rhombohedral sodium chloride (NaCl) [R3m], using the AgCl cell parameters by HSE06 → calculated band gap 6.64 eV; vs expt.: unstrained NaCl (rock-salt, Fm-3m): band gap 8.5 eV (approximate)